Simulation summary

When trigonal Mg₂Cd₆S₅Se₃ (P3m1) is calculated with PBEsol, the mean electron effective mass is 0.12 m_e. When hexagonal intermetallic YNi₂Ga (P6₃/mmc) is calculated with r2SCAN, the formation energy is -0.58 eV/atom. When orthorhombic hafnium manganese nitride (Hf₂Mn₂N) (Cmmm) is calculated with PBEsol, the longitudinal speed of sound in a polycrystal is 5.102 km/s, the transverse speed of sound in a polycrystal is 2.917 km/s and the elastic Debye temperature is 404.0 K. We ran r2SCAN on orthorhombic intermetallic RhCoAl (Fmmm) and found that its net magnetic moment is 0.70 μB/atom. We ran PBEsol on orthorhombic intermetallic Fe₂PdNi₅ (Pbam) and found that its density of states within about 0.4 eV of the Fermi level is 0.882 states/eV per atom, its spin polarisation near the Fermi level is -63.11 % and its largest spin moment on one atom is 2.919 μB. We ran SevenNet-0+D3(BJ) (machine-learned potential) on Sb3S3O2 (I4/mmm) (-1.5% biaxial strain in the (001) plane) and found that its energy relative to the unstrained cell is 4.326 meV/atom and its mean in-plane stress, positive in tension is -2.457 GPa. We ran mBEEF on monoclinic Ca₂FeRu₃Si₂P₂ (C2) and found that its density of states within about 0.4 eV of the Fermi level is 0.488 states/eV per atom. When CsCl-type RuAl ((110) biaxial strain, ε = -0.8%) is calculated with MACE-MPA-0 (machine-learned potential), the energy relative to the unstrained cell is 2.232 meV/atom and the mean in-plane stress, positive in tension is -3.337 GPa.